Calculated properties

DFT-r2SCAN predicts that Sc₂HfCu in P4/mmm (uniaxially strained by +1% along [001]) has a strain averaged over the two transverse directions of -0.308 %.

DFT-PBEsol predicts that W₂TiSiC₄ in P3m1 (+2% (0001) biaxial strain) (remark: without LO-TO splitting) has a top zone-centre optical mode of 701 cm-1.